formula & symmetry & functional & formation energy [eV per atom] \\
\hline
Sr2Zn4Ga3Ge & P-4m2 & r2SCAN meta-GGA & -0.39 \\